DFT results

crystal  space group  case  functional  remark  conduction-band effective mass [m_0]
SrPbHfZrO6  R3m  -  PBEsol  doubtful  0.43
Ge4SSe3  Pm  -  LDA  doubtful  0.23
Si5C7  P1  -  PBE  -  0.54
Sn3SSe5  Cm  freestanding sheet, 2-layer  PBE+D3(BJ)  doubtful  0.32